DFT results

crystal & symmetry & case & functional & formation energy [eV per atom] & measured \\
\hline
defect chalcopyrite In2CdTe4 & - & - & optB88-vdW & -0.35 & - \\
Gd-211 (CuGd2BaO5) & - & - & r2SCAN+D4 & -2.96 & - \\
luberoite (Pt5Se4) & - & on the r2SCAN structure & RPA & -0.33 & formation enthalpy = -63.4 kcal/mol (298 K) \\
trigonal HfCs2F6 & P-3m1 & - & r2SCAN+D4 & -3.74 & - \\